NiPtTi6Si8 in Pm, V_Ti (q = 0) center (site 2 of 6), 32-atom host supercell / DFT-PBEsol / average outward displacement of the defect's nearest neighbors: -0.085 Å / largest atomic shift in the host crystal: 0.200 Å
Pd5RuNb2 in Pbam, V_Ru (q = 0) center, 32-atom host supercell / DFT-r2SCAN / average outward displacement of the defect's nearest neighbors: -0.027 Å / largest atomic shift in the host crystal: 0.067 Å
Sc3TaNb2C6 in C2/m, neutral C vacancy (site 2 of 2), 36-atom cell / DFT-r2SCAN / average outward displacement of the defect's nearest neighbors: 0.091 Å / largest atomic shift in the host crystal: 0.128 Å
Sn3GeS2Se6 in P3m1, V_Se (q = 0) center (site 6 of 6), 36-atom host supercell / r2SCAN+D3(BJ) / average outward displacement of the defect's nearest neighbors: 0.185 Å / largest atomic shift in the host crystal: 0.436 Å